First-principles data

compound & system & method & remark & result \\
\hline
fluorinated α-Al$_2$O$_3$(0001) with 10.2 F/nm² & ligand transfer F* + Al(CH3)3 → CH3* + AlF(CH3)2, which hands CH3 to a top Al atom (originally bonded to 2 O and 2 F; already with 1 CH3 in place of as many F), 1.37 nm² surface cell & RPBE//r²SCAN+rVV10 & not checked against measurements; the starting surface has a lower form & energy of the deepest minimum found relative to the separated reactants -1.28 eV \\
LaF3(0001) & ligand transfer F* + AlCl(CH3)2 → Cl* + AlF(CH3)2, which hands Cl to a top La atom (originally bonded to 9 F; already with 1 Cl in place of as many F), 1.33 nm² cell & HSE06-D3(BJ)//r²SCAN+rVV10 & not checked against measurements & energy of the deepest minimum found relative to the separated reactants -2.40 eV \\
fluorinated wurtzite ZnO(10-10) with 11.9 F/nm² & ligand transfer F* + SiBr(CH3)3 → Br* + SiF(CH3)3, which hands Br to a top Zn atom (originally bonded to 4 F and 1 O), 1.34 nm² surface cell & ωB97M-V//r²SCAN+rVV10 & not checked against measurements; the surface is metastable, as it has a lower form & energy of the deepest minimum found relative to the separated reactants -1.97 eV; energy of the separated products relative to the most strongly bound state found 0.81 eV \\
α-AlF$_3$(01-12) (CN = 5 site) & ligand transfer F* + NbCl5 → Cl* + NbFCl4, which hands Cl to a top Al atom (originally bonded to 5 F), 1.92 nm² surface cell & ωB97M-V//r²SCAN+rVV10 & not checked against measurements & energy of the deepest minimum found relative to the separated reactants -2.14 eV \\
ScF$_3$ (100) facet at its site of sixfold coordination & ligand transfer F* + SiCl4 → Cl* + SiFCl3, which hands Cl to a top Sc atom (originally bonded to 6 F), 1.62 nm² surface cell & ωB97M-V//r²SCAN+rVV10 & not checked against measurements & energy of the deepest minimum found relative to the separated reactants -1.36 eV; energy of the separated products relative to the most strongly bound state found 0.82 eV \\